Formula & Symmetry & Theory & Result \\
\hline
Cs$_2$PO$_3$F (cesium monofluorophosphate) & Pnma, no. 62 & r2SCAN & specific heat capacity at constant volume c$_V$ (T = 298 K) 0.368 J/(g K) \\
CrO$_6$SbZr & P4$_2$nm, no. 102 & r2SCAN+U & Cr RMS displacement per axis at 0 K 0.036 Å; Zr RMS displacement per axis at 0 K 0.033 Å; Sb RMS displacement per axis at 0 K 0.028 Å; O RMS displacement per axis at 0 K 0.053 Å \\